DFT results

TeO2 (P41212) | r2SCAN+rVV10 | ρ: 5.29 g/cm³ | cohesive energy (E_coh): 3.75 eV/atom [measured: TeO2 (paratellurite, P41212): density 5.9 g/cm³ (single crystal, 293 K)]
Fe-Co-Al compound Fe3Co9Al4 (Pm-3m) | r²SCAN | ρ: 7.34 g/cm³ | decomposition energy ΔE_d (compound minus competing phases): 2 meV atom⁻¹ | cohesive energy (E_coh): 4.79 eV/atom | density of states at the Fermi level: 0.18 per eV per atom
L12 GdAl3 | r²SCAN | ρ: 5.11 g/cm³ | decomposition energy ΔE_d (compound minus competing phases): 36 meV atom⁻¹ | cohesive energy (E_coh): 4.12 eV/atom | density of states at the Fermi level: 0.27 per eV per atom [measured: GdAl3 (P63/mmc): density 4.979 g/cm³ (X-ray density)]
strontium titanium vanadium oxide (SrTi16V7O40) (P-1) | r2SCAN+U | ρ: 4.38 g/cm³ | decomposition energy ΔE_d (compound minus competing phases): 42 meV atom⁻¹
hafnium platinum tin antimonide (Hf7Pt8Sn4Sb4) (I-4m2) | r2SCAN+rVV10 | ρ: 12.47 g/cm³ | decomposition energy ΔE_d (compound minus competing phases): 8 meV atom⁻¹ | cohesive energy (E_coh): 6.26 eV/atom
Mg2SiO4 (R-3) | r²SCAN | ρ: 2.68 g/cm³ | cohesive energy (E_coh): 5.81 eV/atom [measured: Mg2SiO4 (forsterite, Pnma): density 3.22 g/cm³ (theoretical density)]
GdCu8Cd3InGe3Te4Se12 (Pm) | r2SCAN+rVV10 | ρ: 5.97 g/cm³ | decomposition energy ΔE_d (compound minus competing phases): 58 meV atom⁻¹ | cohesive energy (E_coh): 3.52 eV/atom
calcium silver beryllium fluoride (Ca7Ag24BeF48) (Cm) | r²SCAN | ρ: 5.15 g/cm³ | decomposition energy ΔE_d (compound minus competing phases): 70 meV atom⁻¹ | cohesive energy (E_coh): 3.66 eV/atom
Sr7CrTa4V4O24 (P2/c) | r2SCAN+U | ρ: 6.70 g/cm³ | decomposition energy ΔE_d (compound minus competing phases): 30 meV atom⁻¹
cesium lithium aluminum arsenide (Cs2LiAlAs2) (Pmmn) | r2SCAN+rVV10 | ρ: 3.97 g/cm³ | decomposition energy ΔE_d (compound minus competing phases): 155 meV atom⁻¹ | cohesive energy (E_coh): 2.82 eV/atom
Zn23SiS24 (Cm) | r²SCAN | ρ: 4.03 g/cm³ | decomposition energy ΔE_d (compound minus competing phases): 57 meV atom⁻¹ | cohesive energy (E_coh): 3.19 eV/atom
Zr-Mo-Al compound Zr2MoAl3 (P4/mmm) | r²SCAN | ρ: 5.58 g/cm³ | decomposition energy ΔE_d (compound minus competing phases): 204 meV atom⁻¹ | cohesive energy (E_coh): 4.93 eV/atom | density of states at the Fermi level: 0.70 per eV per atom